electron-impact dissociative attachment of SiF₂Br₂ gas forming SiFBr₂ and F⁻ by B2GP-PLYP-D3(BJ)//ωB97X-D3(BJ) (remark: not checked against measurements) -> thermochemical reaction threshold ΔE(0 K) 3.19 eV
dissociative electron attachment to gas-phase MoCl(CO) yielding Mo(CO)⁻ + Cl by CCSD(T)//ωB97X-D3(BJ) (remark: not checked against measurements; a ground state's spin is unsure) -> thermochemical reaction threshold ΔE(0 K) 3.79 eV
gas-phase ion-pair formation e⁻ + RhCp(CO)(PMe3) → Rh(CO)(PMe3)⁺ + Cp⁻ + e⁻ by B2GP-PLYP-D3(BJ)//ωB97X-D3(BJ) (remark: not checked against measurements) -> thermochemical reaction threshold ΔE(0 K) 8.37 eV
dissociative ionization of gaseous GaF₃(C₂H₄) into GaF₂(C₂H₄) + F⁺ + 2 e⁻ by electron impact by PBE0-D3(BJ)//ωB97X-D3(BJ) (remark: not checked against measurements) -> thermochemical reaction threshold ΔE(0 K) 22.41 eV
gas-phase dipolar dissociation e⁻ + [CuH]2 → CuH⁺ + CuH⁻ + e⁻ by ωB97M-V//ωB97X-D3(BJ) (remark: not checked against measurements; the double hybrid and the other functionals disagree) -> thermochemical reaction threshold ΔE(0 K) 10.26 eV
gas-phase ion-pair formation e⁻ + Rh(C5Me5)(C2H4) → Rh(C5Me5)⁻ + C2H4⁺ + e⁻ by B2GP-PLYP-D3(BJ)//ωB97X-D3(BJ) (remark: not checked against measurements) -> thermochemical reaction threshold ΔE(0 K) 12.13 eV
gas-phase dissociative electron attachment e⁻ + GeF4(NCMe) → GeF4⁻ + MeCN, NCMe: acetonitrile by ωB97M-V//ωB97X-D3(BJ) (remark: not checked against measurements) -> thermochemical reaction threshold ΔE(0 K) -1.17 eV
gas-phase DEA pathway of La(SH)₃ with La(SH)₂⁻ as the ionic fragment and SH as the neutral fragment by r2SCAN-D4//ωB97X-D3(BJ) (remark: not checked against measurements; a ground state's spin is unsure) -> thermochemical reaction threshold ΔE(0 K) 3.03 eV
gas-phase ion-pair formation e⁻ + AlF3(OMe2) → AlF2(OMe2)⁺ + F⁻ + e⁻ by B2GP-PLYP-D3(BJ)//ωB97X-D3(BJ) (remark: not checked against measurements) -> thermochemical reaction threshold ΔE(0 K) 9.71 eV
gas-phase dissociative ionization e⁻ + GeMeBr2 → GeBr2 + CH3⁺ + 2 e⁻ by PBE0-D3(BJ)//ωB97X-D3(BJ) (remark: not checked against measurements) -> thermochemical reaction threshold ΔE(0 K) 11.35 eV
electron-impact dissociative attachment of TeOCl₂ gas forming TeOCl and Cl⁻ by CCSD(T)//ωB97X-D3(BJ) (remark: not checked against measurements) -> thermochemical reaction threshold ΔE(0 K) -0.88 eV
the gas-phase dissociative electron attachment e⁻ + ReOCl3 → ReOCl2⁻ + Cl by ωB97M-V//ωB97X-D3(BJ) (remark: not checked against measurements) -> thermochemical reaction threshold ΔE(0 K) 1.05 eV